hybrid DFT (HSE06) run on NbVN (space group P4/nmm) finished: calculated band-gap energy = 0.00 eV
WC run on MgYCu2 (space group P4/mmm), constrained to the MgScCu2 lattice finished: calculated band-gap energy = 0.00 eV